Calculated properties

At the r2SCAN + one-dimensional multiphonon theory with HSE06 coupling level, Mo at the Ga position in β-Ga₂O₃ (Ga site type: 6 × O at mean 2.00 Å, spin polarization 2 μB at q = +1 and 3 μB at q = 0) (remark: the host also self-traps holes; from an extrapolated curve; other routes probably dominate; such values missed their lab check badly, and real capture can be far faster) shows a σp (direct multiphonon, 300 K, q = 0) of 5.2e-22 cm².
According to HSE06 on r2SCAN geometries, an O atom (bonded to 2 In and 2 Ga; 3.03 Å from the defect) at interstitial H (charge +1; as a hydroxyl; nearest metals Ga at 2.4 Å, Ga at 2.7 Å, Ga at 2.7 Å, Ga at 3.4 Å and In at 3.5 Å) in amorphous 2:3:1 indium-gallium-zinc oxide (remark: such values missed their lab check; a learned potential made the glass) has a ¹⁷O quadrupolar coupling constant C_Q of -3.89 MHz.